Simulation summary

Sr3Ga4O9 [P-1], (010) surface, ending in Sr over O and, on the other side, ending in O over Ga by r2SCAN meta-GGA => mean surface energy 1.05 J/m², filled surface states above valence top 0.43 eV, mean tensile surface stress averaged over directions -0.3 N/m
Hf2Zn [I4/mmm], (001) face, terminated by Zn over Hf and, on the other side, terminated by Hf over Hf by r2SCAN meta-GGA => mean surface energy 1.77 J/m², mean tensile surface stress averaged over directions 1.8 N/m
CuMg2GaS4 [I-42m], Mg vacancy by r²SCAN with HSE06 band edges (remark: further charges may be stable) => unpaired electrons (charge -1) 1, unpaired electrons (charge -2) 0.00
IrVTe4 [Cm] by r²SCAN+rVV10 => nearest neighbours (V–Te) 2.56 Å, nearest neighbours (Ir–Te) 2.65 Å
Zr6FeZn2 [P-62m], (11-20) surface, ending in 2 Zr over FeZn2 by r2SCAN meta-GGA => work function 3.30 eV
α-quartz SiO2, N–C complex (NO–CSi) by PBE0 (remark: C_Si–N_O(+2) has rearranged away from the named sites) => binding energy (positive if they attract) (C_Si(+1) + N_O(+1) → C_Si–N_O(+2)) 1.74 eV
BiFe0.25Al0.75O3 [R3c], chemically disordered alloy by r²SCAN+U => formation energy -2.14 eV/atom
Si, N–C complex (N_{i}–C_{i}) by HSE06 hybrid DFT => binding energy (positive if they attract) (Fermi level at the valence band's top) 2.57 eV, binding energy (positive if they attract) (Fermi level at mid-gap) 3.40 eV, binding energy (positive if they attract) (Fermi level at the conduction band's bottom) 3.27 eV, binding energy (positive if they attract) (between neutral defects) 3.40 eV
Al2Si2O7 [C2/c], Cl atom occupying an O lattice site (ClO), on the 8f position with (x, y, z) = (0.21, 0.42, 0.11) by r²SCAN with HSE06 band edges => transition level above valence band (+1/-1) 5.53 eV, transition level below conduction band (+1/-1) 1.65 eV
BaAg2S2 [P-3m1] by r2SCAN meta-GGA => formation energy -1.05 eV/atom
HoPdIn [P-62m], (10-10) face, terminated by HoPdIn over In and, on the other side, terminated by In over Pd by r2SCAN meta-GGA => mean surface energy 1.34 J/m², mean tensile surface stress averaged over directions 1.1 N/m
CuAu-ordered InGaP2 [P-4m2], Cr on Ga's site by r²SCAN with HSE06 band edges => emission width at 300 K (hole capture at charge -1) 0.23 eV